Computed values

the activated complex in the gas-phase reaction between Si(OCH3)3(CH2CH2CH3) and Si(CH3)(OSiH3)3 yielding Si(CH3)(OCH3)2(CH2CH2CH3) and Si(OCH3)(OSiH3)3 (singlet path; second reactant: a molecular model of a methyl; surface modeled: a low-k organosilicate) was studied in ωB97X-D3(BJ), where its imaginary frequency magnitude equals 154 cm^-1, its silicon–silicon distance for the additional bond joining the two reactants equals 2.80 Å, its MBO of the additional inter-reactant Si–Si bond equals 0.18 and its net Hirshfeld charge on the first reactant moiety equals 0.09 e.
An O atom (bonded to 1 In and 2 Ga; to 1 In, 1 Ga and 1 Zn without the defect; 2.26 Å from the defect) at interstitial H (charge -1; as a hydroxyl; nearest metals Zn at 2.5 Å, Ga at 2.7 Å, Zn at 2.7 Å, In at 2.8 Å and Zn at 2.8 Å) in amorphous InGaZnO4 was studied in HSE06 on r2SCAN geometries (remark: such values missed their lab check; a learned potential made the glass; metals trap two of the electrons, and in HSE06 such forms are almost never as stable as charge +1; includes a lasting rearrangement of the glass), where its ¹⁷O C_Q equals 3.80 MHz.
SiMe3Cl adsorbed on dried amorphous SiO2, with strained, exposed Si and 1.4 free OH per nm² (coverage 0.69 per nm², intact) was studied in HSE06-D3//r2SCAN+rVV10 (remark: the same calculation in r2SCAN+rVV10 missed its lab check; one small patch, and a learned potential made the glass; the surface is metastable, as it has a lower form), where its binding energy to the surface (negative if bound) equals -0.82 eV.
Within harmonic transition-state theory on rev-vdW-DF2, H2* → 2 H* on Si-terminated PtSi(011) (b < a < c setting) (remark: this method missed its lab check on barriers) is found to have a log10 of the forward rate constant in s⁻¹ at 200 °C of 6.1, a log10 of the forward rate constant in s⁻¹ at 300 °C of 6.7, a log10 of the forward rate constant in s⁻¹ at 400 °C of 7.1, a log₁₀(k_−1/s⁻¹), reverse step, per site with θ = 1 for each reacting adsorbate, T = 300 °C of -0.6 and a log10 of the reactive sticking probability at 300 °C of -5.0.
Within r2SCAN+rVV10//rev-vdW-DF2, the reaction Al(CH3CH(CH2)CH3)2Cl* → Al(CH3CH(CH2)CH3)2* + Cl* on Al/Sc-terminated Al3Sc(111) (remark: this method puts whole depositions too far uphill) is found to have a ΔEr (each adsorbed species calculated separately) of -0.09 eV.
A Zn atom (bonded to 4 O at 1.90 to 2.01 Å) in amorphous In-Ga-Zn oxide (In:Ga:Zn = 10:1:1) (defect-free, quenched sample 1) was studied in LAK on r2SCAN geometries (remark: such values missed their lab check; a learned potential made the glass; the sign means little, as η is near 1), where its nuclear quadrupole coupling constant C_Q of ⁶⁷Zn equals 18.2 MHz.
Within transition-state theory on rev-vdW-DF2//r2SCAN+rVV10 (no better than guessing on published processes), the initial uptake of MoCl5 after the inhibitor butanal (100 Pa; a full layer wherever it stays) on clean ruthenium (0001) versus OH-terminated amorphous SiO2 (4.1 OH/nm²) (precursor partial pressure 10 Pa) (remark: this method missed its lab check on sticking probabilities; first steps on ideal surfaces, not a film's selectivity; one patch of a glass that a learned potential made; the slab has a lower form; this approach missed its lab check on selectivity; uptake on Ru(0001) is rough; uptake on SiO2 may be too low) is found to have a log10 of the Ru(0001)/SiO2 uptake rate ratio at 250 °C of 2.0 and a log10 of the Ru(0001)/SiO2 uptake rate ratio at 400 °C of 2.5.
The reaction Si-H + HF → Si-F + H2 of one molecule with one Si-H bond in a-SiCN:H (21 at.% H, Si46N32C26H28) (at one 1.49 Å bond picked as typical, with the attacked Si bonded to H at 1.49, N at 1.80, C at 1.88 and C at 1.96 Å, and the leaving H to 1 Si) was studied in transition-state theory on r2SCAN+rVV10 (remark: not checked against measurements; the glass is a bond-switching model; this glass's gap and easiest reactions may be those of defects; no tunnelling or back reaction), where its log10 of the first-order rate constant in s⁻¹ at 400 °C for a molecule adjacent to the bond equals 1.1, its lg r at 400 °C (reaction frequency r per bond in s⁻¹, gas uptake equilibrated at 1 bar) equals -2.2, its log10 of the first-order rate constant in s⁻¹ at 900 °C for a molecule adjacent to the bond equals 6.4 and its lg r at 900 °C (reaction frequency r per bond in s⁻¹, gas uptake equilibrated at 1 bar) equals 1.3.
Substitutional F on the O site complexed with substitutional N on the O site in baddeleyite-type HfO2 (global-minimum configuration found for each charge state) was studied in r2SCAN meta-GGA (remark: the supercell may bias an open shell's anisotropy; unreliable, as a carrier is only weakly bound; not checked against measurements), where its min eig(Pij), elastic dipole tensor, q = -1, EF − E_VBM = 0 (positive for expansion) equals 1.7 eV, its P2 (principal elastic dipole components ordered P1 ≤ P2 ≤ P3, positive = expansive), q = -1, EF = E_VBM equals 2.2 eV and its most positive principal value of the elastic dipole tensor for charge state -1, Fermi level pinned at the VBM (positive for an expansive defect) equals 9.8 eV.
Intact adsorbed C2H4 on unpassivated silicon (100) in the p(2×2) tilted-dimer structure (coverage 0.85 × 10¹⁴ cm⁻²) was studied in r2SCAN on r2SCAN+rVV10 geometries, where its adsorbate-induced vacuum level shift relative to the adsorbate-free surface equals -0.40 eV.
the gas-phase dissociative electron attachment e⁻ + SiH2I2 → SiH2I + I⁻ was studied in PBE0-D3(BJ)//ωB97X-D3(BJ) (remark: not checked against measurements), where its minimum energy thermochemically required for the reaction at 0 K equals 0.08 eV.
Within r2SCAN meta-GGA, substitutional C on the Si site complexed with substitutional O on the N site in β-N4Si3 (space group P6_3/m, no. 176) (charge -2, C1 symmetry, atom: the defect's C, with 2 N and 1 Si as neighbours) is found to have an on-site force constant along the stiffest axis (all other atoms fixed) of 37.0 eV/Å², a self-force constant along the middle principal axis with the rest of the lattice frozen of 30.7 eV/Å² and a self-force constant along the softest principal axis with the rest of the lattice frozen of 8.67 eV/Å².
Within r2SCAN meta-GGA, In-doped wurtzite AlN with In on 33.3% of cation sites ((0001) thin film under -3% biaxial strain, one quasirandom Al32In16N48 supercell) (remark: the same calculation in r2SCAN+rVV10 missed its lab check) is found to have a thickness-extensional coupling factor squared, k_t² of 1.8 %.
Within r2SCAN+SOC + Boltzmann transport with a constant relaxation time, IrY3 (space group Pnma, no. 62) (r²SCAN meta-GGA geometry, axes labelled b, a, c from longest to shortest) (remark: the same calculation in r2SCAN missed its lab check on Hall coefficients for a constant mean free path; a component's sign depends on the scattering that is assumed) is found to have an ordinary low-field Hall coefficient RH for B ∥ a at 295 K (negative for electrons) of -5.73 ×10⁻¹⁰ m³/C, an ordinary low-field Hall coefficient RH for B ∥ b at 295 K (negative for electrons) of -7.70 ×10⁻¹⁰ m³/C, a RH (ordinary, B → 0, B ∥ c, T = 295 K, negative if electron-like) of 3.98 ×10⁻¹⁰ m³/C and a direction-averaged ordinary low-field Hall coefficient RH at 295 K (negative for electrons) of -3.15 ×10⁻¹⁰ m³/C.
cubic Sn3Y was studied in PBEsol + Boltzmann transport with electron-phonon scattering (remark: the same calculation in r2SCAN missed its lab check; the phonons aren't converged), where its ρph(295 K) equals 21.3 μΩ cm and its phonon-limited electron mean free path at 295 K, calculated as ρλ divided by the phonon-limited resistivity equals 4.26 nm.
Bis(ethylbenzene)molybdenum adsorbed on a full inhibitor layer of acetylacetone (enol) (bound by Hacac → C5H7O2* + ½ H2; 3.3 per nm²) on bare Mo(110) surface (slab cell with a surface area of 1.54 nm²) was studied in r2SCAN+rVV10 (remark: not checked against measurements), where its molecular adsorption energy (negative if bound) equals -0.74 eV.